DFT results

According to DD-RSH-CAM, Sn incorporated on the In sublattice in AlIn₇As₈ (F4̄3m, no. 216) (on the 4a site, fractional coordinates 0, 0, 0) has a transition level above valence band (+1/0) of 0.78 eV and a transition level below conduction band (+1/0) of 0.00 eV.
According to r2SCAN with HSE06 band edges, Sb on Se's site in ternary skutterudite Rh2Ge3Se3 (R-3) (site 18f at 0.02 0.19 0.33) has a transition level above valence band (0/-1) of 0.01 eV and a transition level below conduction band (0/-1) of 0.96 eV.
At the r2SCAN with HSE06 band edges level, O on the F site in tetragonal YOF (remark: further charges may be stable) shows a transition level above valence band (0/-1) of 1.40 eV and a transition level below conduction band (0/-1) of 5.24 eV.
According to HSE06, Zn vacancy in ZnAl2S4 (Fd-3m) has a transition level above valence band (+2/-2) of 1.02 eV and a transition level below conduction band (+2/-2) of 2.41 eV.